Calculated properties

Task: estimate the PBEsol+DMFT result for SrMo₂O₄ (Imma, orthorhombic).
Answer: largest paramagnetic-state d-shell local moment at long times 1.660 μB and largest instantaneous d-shell magnetic moment 2.182 μB

Task: estimate the PBEsol+DMFT result for hexagonal Mn₅Ge₃ (P6₃/mcm, hexagonal) (under biaxial strain of +2.4% in the (0001) plane).
Answer: largest paramagnetic-state d-shell local moment at long times 3.022 μB and largest instantaneous d-shell magnetic moment 3.301 μB

Task: estimate the PBEsol+DMFT result for CrTi2NbN4 (R3m) (on the lattice of CrV2NbN4).
Answer: largest paramagnetic-state d-shell local moment at long times 2.254 μB and largest instantaneous d-shell magnetic moment 2.656 μB

Task: estimate the PBEsol+DMFT result for Fe₆Ga₂Al (C2/m, monoclinic).
Answer: largest paramagnetic-state d-shell local moment at long times 1.738 μB, largest instantaneous d-shell magnetic moment 2.315 μB and quasiparticle mass renormalization 4.241

Task: estimate the PBEsol+DMFT result for CoPd (P4/nmm, tetragonal).
Answer: largest paramagnetic-state d-shell local moment at long times 1.388 μB, largest instantaneous d-shell magnetic moment 1.823 μB and quasiparticle mass renormalization 3.489

Q: What does PBEsol+DMFT give for half-Heusler TiPtGe (F4̄3m, cubic)?
A: The largest paramagnetic-state d-shell local moment at long times is 0.023 μB and the largest instantaneous d-shell magnetic moment is 1.573 μB.

Task: estimate the PBEsol+DMFT result for W₂VSnS₈ (Imm2, orthorhombic).
Answer: largest paramagnetic-state d-shell local moment at long times 0.955 μB, largest instantaneous d-shell magnetic moment 1.938 μB and quasiparticle mass renormalization 2.066

Task: estimate the PBEsol+DMFT result for SiCoGe (Pnma, orthorhombic) (ε_[010] = +2%, uniaxial).
Answer: largest paramagnetic-state d-shell local moment at long times 0.149 μB, largest instantaneous d-shell magnetic moment 1.341 μB and quasiparticle mass renormalization 1.273

Q: What does PBEsol+DMFT give for NaLiVF₆ (P312, trigonal)?
A: The largest paramagnetic-state d-shell local moment at long times is 0.987 μB and the largest instantaneous d-shell magnetic moment is 1.386 μB.

Task: estimate the PBEsol+DMFT result for CrCo₄Al₃ (P4/mmm, tetragonal).
Answer: largest paramagnetic-state d-shell local moment at long times 1.917 μB and largest instantaneous d-shell magnetic moment 2.683 μB

Q: What does PBEsol+DMFT give for Pd5Li2Sb (I4/mmm) (on the lattice of Pd5Cu2Sb)?
A: The largest paramagnetic-state d-shell local moment at long times is 0.019 μB, the largest instantaneous d-shell magnetic moment is 0.659 μB and the quasiparticle mass renormalization is 1.022.

Q: What does PBEsol+DMFT give for GdMn₂Si₂ (I4/mmm, tetragonal) ((001)-plane biaxial strain: +1.6%, cell clamped out of plane)?
A: The largest paramagnetic-state d-shell local moment at long times is 1.939 μB and the largest instantaneous d-shell magnetic moment is 2.620 μB.

Q: What does PBEsol+DMFT give for Co₄FePtNi₁₂ (P1̄, triclinic)?
A: The largest paramagnetic-state d-shell local moment at long times is 2.431 μB and the largest instantaneous d-shell magnetic moment is 2.700 μB.

Q: What does PBEsol+DMFT give for MnRh₂Al₄ (P4/mmm, tetragonal) (fixed MnRh₂Cd₄ cell)?
A: The largest paramagnetic-state d-shell local moment at long times is 3.443 μB and the largest instantaneous d-shell magnetic moment is 3.606 μB.

Q: What does PBEsol+DMFT give for CrRuTe (Cmcm) (at 4 GPa)?
A: The largest paramagnetic-state d-shell local moment at long times is 0.571 μB, the largest instantaneous d-shell magnetic moment is 2.116 μB and the quasiparticle mass renormalization is 1.361.

Q: What does PBEsol+DMFT give for PbCaFeN₂ (C2/m, monoclinic)?
A: The largest paramagnetic-state d-shell local moment at long times is 2.266 μB and the largest instantaneous d-shell magnetic moment is 2.688 μB.

Q: What does PBEsol+DMFT give for K₂NbVS₄ (P6̄m2, hexagonal)?
A: The largest paramagnetic-state d-shell local moment at long times is 0.160 μB and the largest instantaneous d-shell magnetic moment is 1.884 μB.

Q: What does PBEsol+DMFT give for MgRuCo₂C (P4/mmm, tetragonal) (under biaxial strain of +1.5% in the (001) plane)?
A: The largest paramagnetic-state d-shell local moment at long times is 0.618 μB, the largest instantaneous d-shell magnetic moment is 1.506 μB and the quasiparticle mass renormalization is 2.093.

Q: What does PBEsol+DMFT give for Y₃PdAg₂ (P4/mmm, tetragonal)?
A: The largest paramagnetic-state d-shell local moment at long times is 0.020 μB, the largest instantaneous d-shell magnetic moment is 0.745 μB and the quasiparticle mass renormalization is 1.002.

Q: What does PBEsol+DMFT give for Fe₂Al₃ (I4/mmm, tetragonal)?
A: The largest paramagnetic-state d-shell local moment at long times is 0.304 μB, the largest instantaneous d-shell magnetic moment is 1.626 μB and the quasiparticle mass renormalization is 1.444.

Q: What does PBEsol+DMFT give for Cr₃FeAl₄ (P4/mmm, tetragonal) (remark: not the ground state)?
A: The largest paramagnetic-state d-shell local moment at long times is 2.781 μB and the largest instantaneous d-shell magnetic moment is 3.177 μB.

Task: estimate the PBEsol+DMFT result for Pd₈Ag (I4/mmm, tetragonal).
Answer: largest paramagnetic-state d-shell local moment at long times 0.105 μB, largest instantaneous d-shell magnetic moment 0.733 μB and quasiparticle mass renormalization 1.210

Task: estimate the PBEsol+DMFT result for Y2FeC2 (C2/m) (+1.5% biaxial strain in the (001) plane).
Answer: largest paramagnetic-state d-shell local moment at long times 0.644 μB, largest instantaneous d-shell magnetic moment 1.832 μB and quasiparticle mass renormalization 1.737

Q: What does PBEsol+DMFT give for TiReCo₄ (F4̄3m, cubic) (fixed TiMnCo₄ cell)?
A: The largest paramagnetic-state d-shell local moment at long times is 0.392 μB, the largest instantaneous d-shell magnetic moment is 1.607 μB and the quasiparticle mass renormalization is 1.489.